First-principles data

PtPd₂Te₃Se₃ (space group R3, No. 146), two-dimensional crystal, 3-layer-thick film; r²SCAN+rVV10; energy of cleavage 0.70 J/m²
CuSbSe (space group P2₁3, No. 198); GGA-PBEsol; formation energy -0.10 eV per atom
Fe4NiPt5Cu2 (space group I4/mmm); EAM (force field); G_Hill 38.92 GPa; polycrystalline Young's modulus (Hill) 109.0 GPa; frequency of the highest optical mode at Γ in the computed cell 262.3 1/cm; alloy formation enthalpy from the P4/mmm parent compounds Fe₂Ni₃Cu and Fe₂Pt₃Cu 2.356 meV atom⁻¹; Poisson's ratio (Voigt–Reuss–Hill average) 0.401; longitudinal sound velocity v_l (polycrystalline) 3.902 km s⁻¹
Ba₄AgAuO₆ (space group Cmcm, No. 63), P_O (site 3 of 3), 1 in every 12 substituted; HSE06 hybrid DFT; calculated HOMO-LUMO energy gap ΔE_HL 0.000 eV
sodium sulfhydrate (NaHS) (space group R3m, No. 160), Te_S, 1 in every 12 substituted; mBEEF (remark: doubtful: it includes the strain energy of another functional's geometry); substitutional energy 1.27 eV
Y2TeSe (space group P63/mmc), (11-20) surface, 10.2 Å film; DFT-LDA; WF 3.21 eV
MgPd₄In₃ (space group I4/mmm, No. 139), V_Mg⁰, 32-atom supercell, elemental reference states; r2SCAN meta-GGA; E_f 2.16 eV
Rb₃PoH (space group R-3m, No. 166); DSH; calculated largest energy gap near the Fermi level 3.807 eV; calculated HOMO-LUMO energy gap ΔE_HL 3.807 eV
PtTa₂Se₆ (space group C2/m, No. 12), two-dimensional crystal, 2-layer-thick film; rVV10; energy of cleavage 0.46 J/m²
FeWO₄Cl (space group P4/nmm, No. 129), two-dimensional crystal, 2-layer-thick film; HISS (remark: not the ground state); electron affinity 5.98 eV
BaVO₃Cl (space group Pnma, No. 62); HSE06 hybrid DFT; unit-cell parameter a 10.54 angstrom; b-axis length 5.259 angstrom; c-axis length 7.443 angstrom
Cu2TiTe3 (space group P21/m), sheet, 1 layer; r²SCAN+SOC; WF 4.47 eV